DFT results

Q: What does HSE06 hybrid DFT give for VIr2Rh (P4/mmm) (-2% isotropic strain within the (110) plane)?
A: The volume per atom is 13.1 A^3/atom.

Q: What does r2SCAN meta-GGA give for SnGeSi4 (P3m1) (at 4 GPa)?
A: The volume per atom is 21.7 A^3/atom.